{"formula": "monoclinic ScLuSi₂O₇", "sg": "C2", "case": "[010]–[001] shear strain: +5.4%", "xc": "MACE-MPA-0 (machine-learned potential)", "energy relative to the unstrained cell [meV/atom]": 8.734, "shear stress [GPa]": 4.217}
{"formula": "tetragonal Zr₂Ba₂N₃F₃", "sg": "P4mm", "case": "-0.5% biaxial strain parallel to (001)", "xc": "PBE", "energy relative to the unstrained cell [meV/atom]": 0.578, "mean in-plane stress, positive in tension [GPa]": -0.964}
{"formula": "orthorhombic Ti₃GeO₈", "sg": "Cmmm", "case": "-1.2% biaxial strain parallel to (010)", "xc": "MACE-MPA-0 (machine-learned potential)", "energy relative to the unstrained cell [meV/atom]": 5.319, "mean in-plane stress, positive in tension [GPa]": -6.986}
{"formula": "trigonal AlGa₂As₂Sb", "sg": "P3m1", "case": "under uniaxial strain of +1.5% in the [112̄0] direction", "xc": "LDA", "energy relative to the unstrained cell [meV/atom]": 1.575, "uniaxial stress, positive in tension [GPa]": 1.444}
{"formula": "Mn2NiAuSb2", "sg": "R3m", "case": "+0.5% biaxial strain in the (0001) plane", "xc": "PET-OMat-S (machine-learned potential)", "energy relative to the unstrained cell [meV/atom]": 0.386, "mean in-plane stress, positive in tension [GPa]": 0.655}
{"formula": "monoclinic WTaGe₂Si₂", "sg": "C2/m", "case": "+3% biaxial strain parallel to (010)", "xc": "PET-MAD-S 1.6 (machine-learned potential)", "energy relative to the unstrained cell [meV/atom]": 28.04, "mean in-plane stress, positive in tension [GPa]": 10.06}
{"formula": "trigonal GaBP₂", "sg": "P3m1", "case": "under biaxial strain of +2% in the (0001) plane, other dimensions fixed", "xc": "PW91", "energy relative to the unstrained cell [meV/atom]": 9.398, "mean in-plane stress, positive in tension [GPa]": 4.498}
{"formula": "monoclinic ordered In₀.₅Al₀.₅GaS₃", "sg": "Cm", "case": "under uniaxial strain of -1.5% in the [010] direction", "xc": "PET-OMat-S (machine-learned potential)", "energy relative to the unstrained cell [meV/atom]": 1.574, "uniaxial stress, positive in tension [GPa]": -1.603}
{"formula": "CaTiO2Te", "sg": "P3m1", "case": "+2.25% shear strain between [0001] and [1-100]", "xc": "SevenNet-0 (machine-learned potential)", "energy relative to the unstrained cell [meV/atom]": 1.003, "shear stress [GPa]": 0.844}
{"formula": "alpha-gallium oxide", "case": "[0001]–[11̄00] shear strain: +1.5%", "xc": "GFN1-xTB (tight binding)", "energy relative to the unstrained cell [meV/atom]": 0.053, "shear stress [GPa]": 0.105}
{"formula": "elpasolite (dipotassium sodium hexafluoroaluminate)", "case": "-1% biaxial strain parallel to (111)", "xc": "PBEsol", "energy relative to the unstrained cell [meV/atom]": 0.799, "mean in-plane stress, positive in tension [GPa]": -0.954}
{"formula": "orthorhombic Ru₂AlKO₆", "sg": "Imm2", "case": "+1% biaxial strain parallel to (001)", "xc": "PBEsol", "energy relative to the unstrained cell [meV/atom]": 1.785, "mean in-plane stress, positive in tension [GPa]": 2.849}